Simulation summary

At the HSE06 level, P substituting for Te (site 1 of 4) in Sn5Te7 (space group P-3m1) (1 in 21) shows an average DOS within approximately ±0.4 eV of the Fermi level of 0.377 states/eV per atom.
According to HSE06, Mo4Co4GeSi3 (space group C2) has an average DOS within approximately ±0.4 eV of the Fermi level of 0.367 states/eV per atom.
At the HISS level, Co2NiCu3 (space group P3m1) shows an average DOS within approximately ±0.4 eV of the Fermi level of 0.268 states/eV per atom, a spin polarization near EF of -18.30 % and a highest spin moment of any atom of 2.112 μB.
According to MS-PBEl, RuIn2 (space group P4/mmm) has an average DOS within approximately ±0.4 eV of the Fermi level of 0.462 states/eV per atom.
At the GGA-PBEsol level, a neutral P-on-Cu antisite in Cu3PS4 (space group P-43m) (32-atom cell) shows an average DOS within approximately ±0.4 eV of the Fermi level of 0.117 states/eV per atom.
At the r2SCAN+D3(BJ)-ATM level, a neutral Se vacancy (site 3 of 3) in La4CSe3 (space group P2/c) (32-atom cell) shows an average DOS within approximately ±0.4 eV of the Fermi level of 0.453 states/eV per atom.
According to BEEF-vdW, a neutral H interstitial in BaRh2Zn (space group R3m) (32-atom cell) has an average DOS within approximately ±0.4 eV of the Fermi level of 0.801 states/eV per atom.
At the LDA level, YRh4NiGa2 (space group P4/mmm) shows an average DOS within approximately ±0.4 eV of the Fermi level of 0.827 states/eV per atom, a spin polarization near EF of -24.25 % and a highest spin moment of any atom of 0.562 μB.
According to r2SCAN+rVV10, a Pt_Sn center in hexagonal Fe3Sn (1-in-6 replacement) has an average DOS within approximately ±0.4 eV of the Fermi level of 0.572 states/eV per atom, a spin polarization near EF of -38.02 % and a highest spin moment of any atom of 2.818 μB.
According to HSE06, CaLaAl2Si2 (space group P-3m1) has an average DOS within approximately ±0.4 eV of the Fermi level of 0.336 states/eV per atom.
At the r2SCAN+rVV10+SOC level, a neutral Y_i center in CaYZn4 (space group Immm) (24-atom host supercell) shows an average DOS within approximately ±0.4 eV of the Fermi level of 0.569 states/eV per atom.
According to GGA-PBEsol, a Zn_Al center (site 1 of 2) in MnAl3 (space group I4/mmm) (1-in-27 replacement) (remark: doubtful: the average over energy may be far from the value at the Fermi level itself, and can even change the other way) has an average DOS within approximately ±0.4 eV of the Fermi level of 0.358 states/eV per atom and a spin polarization near EF of 1.70 %.
At the HSE06 level, a Li_Mg center in Mg3Ir2CuIn3 (space group P-62m) (1-in-9 replacement) shows an average DOS within approximately ±0.4 eV of the Fermi level of 0.308 states/eV per atom.
According to HSE06, a neutral Ge interstitial in Zn3In2Ge3N8 (space group Cmm2) (32-atom cell) has an average DOS within approximately ±0.4 eV of the Fermi level of 0.110 states/eV per atom.
At the SOGGA level, a neutral Zr-on-Ni antisite in ZrNi2Cu (space group I4/mmm) (32-atom cell) shows an average DOS within approximately ±0.4 eV of the Fermi level of 0.564 states/eV per atom.
At the GGA-PBEsol level, a Sb_As center (5-fold site) in HfZrGe2As2 (space group P4mm) (1-in-8 replacement) shows an average DOS within approximately ±0.4 eV of the Fermi level of 0.333 states/eV per atom.
According to OFR2, a N_C center (next to 3 Hf and 3 Ti) in Hf3TiC2S2 (space group P3m1) (1-in-8 replacement) has an average DOS within approximately ±0.4 eV of the Fermi level of 0.269 states/eV per atom.
According to MS-B86bl, Ti2NiSi2 (space group P4/mbm) has an average DOS within approximately ±0.4 eV of the Fermi level of 0.549 states/eV per atom.
At the r2SCAN+SOC level, BaCu2Si (space group R-3m) shows an average DOS within approximately ±0.4 eV of the Fermi level of 0.406 states/eV per atom.
At the HSE06 level, Mg4AuCu (space group I422) shows an average DOS within approximately ±0.4 eV of the Fermi level of 0.309 states/eV per atom.
At the rVV10 level, a neutral W-on-Se antisite (site 5 of 6) in TaW3S2Se6 (space group Pm) (24-atom cell) shows an average DOS within approximately ±0.4 eV of the Fermi level of 0.447 states/eV per atom.
According to HSE06, CaSn2 (space group R-3m) has an average DOS within approximately ±0.4 eV of the Fermi level of 0.155 states/eV per atom.
According to HSE06, Ti substituting for In (site 3 of 3) in In3N2P (space group Cmc21) (1 in 12) has an average DOS within approximately ±0.4 eV of the Fermi level of 0.054 states/eV per atom, a spin polarization near EF of 57.77 %, a net magnetic moment of the simulation cell (spin only) of 0.991 μB and a highest spin moment of any atom of 0.679 μB.
At the r2SCAN+D3(BJ) level, Ru substituting for W in D019 WIr3 (space group P63/mmc) (1 in 6) shows an average DOS within approximately ±0.4 eV of the Fermi level of 0.661 states/eV per atom.
According to r²SCAN, Sc10Ga3Sb3 (space group P-62m) has an average DOS within approximately ±0.4 eV of the Fermi level of 0.683 states/eV per atom.
At the MS0 level, a neutral Va_Sc center (site 1 of 3) in Sc2Rh3Ga (space group P-3m1) (36-atom host supercell) shows an average DOS within approximately ±0.4 eV of the Fermi level of 0.316 states/eV per atom.
According to OFR2, a Zn_Ge center in Sr2Ir2GaGe (space group P4mm) (1-in-4 replacement) has an average DOS within approximately ±0.4 eV of the Fermi level of 0.424 states/eV per atom.
At the r2SCAN+SOC level, a Zr_La center in La2Au4ZnGa3 (space group C222) (1-in-6 replacement) shows an average DOS within approximately ±0.4 eV of the Fermi level of 0.508 states/eV per atom.
At the WC level, a Cd_In center (site 1 of 2) in InBP2 (space group P3m1) (1-in-8 replacement) shows an average DOS within approximately ±0.4 eV of the Fermi level of 0.160 states/eV per atom.
According to GGA-PBEsol, Te substituting for Bi in Lu3BiO3 (space group C2/m) (1 in 4) has an average DOS within approximately ±0.4 eV of the Fermi level of 0.159 states/eV per atom.
At the GGA-PBEsol level, a Hf_La center in La4AgGa (space group P4/mcc) (1-in-16 replacement) shows an average DOS within approximately ±0.4 eV of the Fermi level of 1.238 states/eV per atom.
At the r²SCAN level, a neutral W vacancy in Ti2W2N3 (space group I4/mmm) (35-atom cell) shows an average DOS within approximately ±0.4 eV of the Fermi level of 0.383 states/eV per atom.